* intermetallic Zn7Al in #225: SG4 E_form 0.02 eV per atom
* intermetallic Y5CuIn4 in #123: AM05 (remark: doubtful: it includes the strain energy of another functional's geometry) E_form -0.47 eV per atom
* La2MnCo3As4 (lanthanum manganese cobalt arsenide) in #115: r²SCAN E_form -0.80 eV per atom
* La4Au3Cu in Pmm2: r²SCAN E_form -0.73 eV per atom
* intermetallic Ti6NbAl5 in #65: SevenNet-l3i5 (machine-learned potential) (remark: doubtful: it relaxed to a cell whose proportions differ from the given one's by over 8%) E_form -0.34 eV per atom
* intermetallic NbWMn2 in #221: DFT-LDA (remark: doubtful: it includes the strain energy of another functional's geometry) E_form -0.01 eV per atom
* MoSeTe in #164: r2SCAN+D3(BJ) E_form -0.50 eV per atom
* MoCo3Si5 in P3m1: AM05 (remark: doubtful: it includes the strain energy of another functional's geometry) E_form -0.51 eV per atom
* intermetallic Mg2Al in #62: SevenNet-l3i5 (machine-learned potential) E_form 0.03 eV per atom
* intermetallic ZrNbZn6 in #65, Cmmm order: r²SCAN E_form -0.24 eV per atom
* SnPt3S8 (tin platinum sulfide) in #12: HSE (remark: doubtful: it includes the strain energy of another functional's geometry) E_form -0.43 eV per atom
* MgCdHgS3 (magnesium cadmium mercury sulfide) in #20: SG4 E_form -0.66 eV per atom
* intermetallic Hf8Zn in #139: PET-OMat-S (machine-learned potential) E_form 0.01 eV per atom
* intermetallic Sr2Zn3Ga4Sn in #115: GGA-PBEsol E_form -0.37 eV per atom
* ordered Sn0.5Ge0.5GaP2 in #42: LAK (remark: doubtful: it includes the strain energy of another functional's geometry) E_form -0.10 eV per atom
* PdNiSi2 (palladium nickel silicide) in #99: HSE (remark: doubtful: it includes the strain energy of another functional's geometry) E_form -0.51 eV per atom
* Sb4S3 in R-3m: DFT-LDA (remark: doubtful: it includes the strain energy of another functional's geometry) E_form -0.23 eV per atom
* intermetallic Zr4AuIn3 in #123: rVV10 (remark: doubtful: it includes the strain energy of another functional's geometry) E_form -0.33 eV per atom
* intermetallic Mg5CuIn in #123: r²SCAN E_form -0.08 eV per atom
* intermetallic La2MnIr2 in #12: PET-OMat-S (machine-learned potential) E_form -0.51 eV per atom
* Sr2Ag2CoO2Se2 in #139: r²SCAN E_form -1.51 eV per atom
* intermetallic RhCuSn3 in #107: GGA-PBEsol E_form -0.10 eV per atom
* BaPb2P2O8 in #160: RPA@r2SCAN E_form -2.41 eV per atom
* Ti2IrPtNi2Tl2 in P-4m2: HSE E_form -0.29 eV per atom
* HgSnZnSe3 in P3m1: rMS-RPBEl E_form -0.20 eV per atom
* Cu2ZnGeSTe3 in #8: HSE (remark: doubtful: it includes the strain energy of another functional's geometry) E_form -0.34 eV per atom
* Ti6AgAu in Pm-3: GGA-PBEsol E_form -0.22 eV per atom
* ordered ScAs0.5Sb0.5 in #74: SevenNet-l3i5 (machine-learned potential) E_form -1.12 eV per atom
* GaAl2B2As5 in #160: PET-MAD-S 1.6 (machine-learned potential) E_form -0.19 eV per atom
* intermetallic VRh3 in #194: SevenNet-l3i5 (machine-learned potential) E_form -0.36 eV per atom
* PSiF7 in #2: r2SCAN+rVV10+SOC E_form -2.62 eV per atom
* Nb2GaC (niobium gallium carbide) in #160: PET-OMAD-S (machine-learned potential) E_form -0.59 eV per atom